First-principles data

We ran r2SCAN+rVV10 on orthorhombic Cs₅NbS₄Br₂ (Amm2, #38) and found that its magnitude of CQ(Br) is 28.8 MHz and its frequency of the uppermost Br NQR line is 14.7 MHz.

We ran r²SCAN on tetragonal Pd₂Zn₂In (P4/mbm, #127) and found that its magnitude of CQ(Zn) is 9.10 MHz, its frequency of the uppermost Zn NQR line is 2.43 MHz, its principal EFG component Vzz at the In site is 17.8 ×10²¹ V/m², its In quadrupolar asymmetry parameter ηQ is 0.00, its magnitude of CQ(In) is 333 MHz and its frequency of the uppermost In NQR line is 55.4 MHz.

When tetragonal La₂CrPdAs₂O₂ (P4̄m2, #115) is calculated with r²SCAN, the magnitude of CQ(Cr) is 1.92 MHz, the frequency of the uppermost Cr NQR line is 0.961 MHz, the principal EFG component Vzz at the As site is 7.45 ×10²¹ V/m², the As quadrupolar asymmetry parameter ηQ is 0.14, the magnitude of CQ(As) is 56.0 MHz and the frequency of the uppermost As NQR line is 28.1 MHz.

When orthorhombic SrCa₃Ni (Pmn2₁, #31) is calculated with r2SCAN+rVV10, the magnitude of CQ(Ni) is 5.22 MHz and the frequency of the uppermost Ni NQR line is 2.71 MHz.

We ran r²SCAN on La8Mg2In (C2/m) and found that its magnitude of CQ(In) is 47.4 MHz and its frequency of the uppermost In NQR line is 7.37 MHz.

When tetragonal CsCo₂P₂ (I4/mmm, #139) is calculated with r²SCAN, the magnitude of CQ(Co) is 19.6 MHz, the frequency of the uppermost Co NQR line is 4.19 MHz, the principal EFG component Vzz at the P site is -1.91 ×10²¹ V/m² and the P quadrupolar asymmetry parameter ηQ is 0.00.

We ran r²SCAN on Sr2Rh4GaSb3 (P-4m2) and found that its magnitude of CQ(Ga) is 9.66 MHz and its frequency of the uppermost Ga NQR line is 4.83 MHz.

We ran r²SCAN on tetragonal CaLa₂Au₂ (P4/mbm, #127) and found that its magnitude of CQ(La) is 15.2 MHz and its frequency of the uppermost La NQR line is 3.09 MHz.

When ZrMnSb2 (C2/m) is calculated with r²SCAN, the magnitude of CQ(Mn) is 32.4 MHz and the frequency of the uppermost Mn NQR line is 9.18 MHz.

When LiCoBO3 (P-1) is calculated with r2SCAN+U, the magnitude of CQ(Co) is 50.5 MHz, the frequency of the uppermost Co NQR line is 10.8 MHz, the principal EFG component Vzz at the B site is 2.72 ×10²¹ V/m², the B quadrupolar asymmetry parameter ηQ is 0.14, the magnitude of CQ(B) is 2.67 MHz and the frequency of the uppermost B NQR line is 1.34 MHz.

We ran r²SCAN on tetragonal PrBi₂O₄Cl (P4/mmm, #123) and found that its magnitude of CQ(O) is 4.74 MHz, its frequency of the uppermost O NQR line is 1.27 MHz, its principal EFG component Vzz at the Cl site is -0.58 ×10²¹ V/m², its Cl quadrupolar asymmetry parameter ηQ is 0.00, its magnitude of CQ(Cl) is 1.14 MHz and its frequency of the uppermost Cl NQR line is 0.571 MHz.

We ran r²SCAN on tetragonal Ti₂NiRu (P4/mmm, #123) and found that its magnitude of CQ(Ni) is 6.04 MHz, its frequency of the uppermost Ni NQR line is 3.02 MHz, its principal EFG component Vzz at the Ru site is 0.84 ×10²¹ V/m², its Ru quadrupolar asymmetry parameter ηQ is 0.00, its magnitude of CQ(Ru) is 9.29 MHz and its frequency of the uppermost Ru NQR line is 2.79 MHz.

When monoclinic RbLiSO₃·2H₂O (Cm, #8) is calculated with r²SCAN, the magnitude of CQ(Li) is 0.055 MHz, the frequency of the uppermost Li NQR line is 0.028 MHz, the principal EFG component Vzz at the S site is -19.9 ×10²¹ V/m², the S quadrupolar asymmetry parameter ηQ is 0.01, the magnitude of CQ(S) is 33.4 MHz and the frequency of the uppermost S NQR line is 16.7 MHz.

We ran r2SCAN+U+rVV10 on tetragonal Rb₃Mn₂Br₅Cl₂ (I4/mmm, #139) and found that its magnitude of CQ(Cl) is 11.7 MHz and its frequency of the uppermost Cl NQR line is 5.85 MHz.

We ran r2SCAN+U on monoclinic Cu₂NiF₆ (C2/m, #12) and found that its magnitude of CQ(Ni) is 17.5 MHz and its frequency of the uppermost Ni NQR line is 8.73 MHz.

When orthorhombic Hf₂TiPd₃ (Cmmm, #65) is calculated with r²SCAN, the magnitude of CQ(Ti) is 9.41 MHz and the frequency of the uppermost Ti NQR line is 1.87 MHz.

When monoclinic Cs₂CuPuI₆ (C2/m, #12) is calculated with r2SCAN+U, the magnitude of CQ(Cu) is 35.2 MHz and the frequency of the uppermost Cu NQR line is 18.0 MHz.

When tetragonal SrCuGa₂Al (I4̄m2, #119) is calculated with r²SCAN, the magnitude of CQ(Cu) is 3.60 MHz, the frequency of the uppermost Cu NQR line is 1.80 MHz, the principal EFG component Vzz at the Ga site is -2.45 ×10²¹ V/m², the Ga quadrupolar asymmetry parameter ηQ is 0.15, the magnitude of CQ(Ga) is 10.1 MHz and the frequency of the uppermost Ga NQR line is 5.08 MHz.

When monoclinic Y₆Ga₂S (P2₁/c, #14) is calculated with r²SCAN, the magnitude of CQ(S) is 2.81 MHz and the frequency of the uppermost S NQR line is 1.51 MHz.

When tetragonal Ag₂MgGeS₄ (I4̄, #82) is calculated with r²SCAN, the magnitude of CQ(Ge) is 0.925 MHz, the frequency of the uppermost Ge NQR line is 0.154 MHz, the principal EFG component Vzz at the S site is 13.6 ×10²¹ V/m², the S quadrupolar asymmetry parameter ηQ is 0.05, the magnitude of CQ(S) is 22.8 MHz and the frequency of the uppermost S NQR line is 11.4 MHz.

When monoclinic Mg₂Pd₂Au₃ (C2/m, #12) is calculated with r²SCAN, the magnitude of CQ(Pd) is 62.7 MHz and the frequency of the uppermost Pd NQR line is 18.5 MHz.

When orthorhombic Li₄IBrCl₂ (Pmn2₁, #31) is calculated with r2SCAN+rVV10, the magnitude of CQ(Br) is 22.8 MHz, the frequency of the uppermost Br NQR line is 12.5 MHz, the principal EFG component Vzz at the Cl site is 1.22 ×10²¹ V/m², the Cl quadrupolar asymmetry parameter ηQ is 0.66, the magnitude of CQ(Cl) is 2.41 MHz and the frequency of the uppermost Cl NQR line is 1.29 MHz.

We ran r²SCAN on tetragonal ScTiAu₄ (P4/mmm, #123) and found that its magnitude of CQ(Ti) is 3.62 MHz and its frequency of the uppermost Ti NQR line is 0.776 MHz.

When monoclinic C₁₈H₁₀Cl₂N₂ (P2₁/c, #14) is calculated with r2SCAN+rVV10, the magnitude of CQ(Cl) is 69.8 MHz and the frequency of the uppermost Cl NQR line is 35.0 MHz.